First-principles data

Within r²SCAN+rVV10, a film of CoSi(110) on Lu2WO6(001) (remark: this method failed a lab check: work of separation) is found to have a work of separation W_sep of 1.65 J/m^2.
a film of Ga(111) on TaAs(101) was studied in r²SCAN+rVV10, where its work of separation W_sep equals 2.41 J/m^2, its closest atomic contact across the interface equals 2.44 Å and its ΔΦ (Ga relative to TaAs) equals -0.31 eV.
a film of HoRh(110) on AlP(110) was studied in r²SCAN+rVV10, where its closest atomic contact across the interface equals 2.40 Å and its interface dipole Δ equals -0.69 eV.
Within r²SCAN+rVV10, I-42d MgGeAs2(100) on P-3m1 PtS2(0001) is found to have a work of separation W_sep of 0.39 J/m^2, a closest atomic contact across the interface of 2.49 Å and an interface dipole Δ of -0.75 eV.
F-43m BeTe(100) on P-4m2 Ga2AsP(001) [zincblende (100)], fit 4 was studied in r²SCAN+rVV10 (remark: not checked against measurements), where its valence band lineup (BeTe measured from Ga2AsP) equals 0.37 eV and its conduction band lineup (BeTe measured from Ga2AsP) equals 1.01 eV.
Within dielectric-dependent PBE0, a film of amorphous La0.7B0.3O1.5 on GaAs (remark: a learned potential made the glass; this method failed its lab check) is found to have a theoretical Eg (insulator) of 6.001 eV.
Ta2Co on ZnO(0001) was studied in r²SCAN, where its γ_int equals -1.90 J/m^2.
a Pt3Zn contact to Si(110) was studied in r²SCAN, where its γ_int equals -2.38 J/m^2.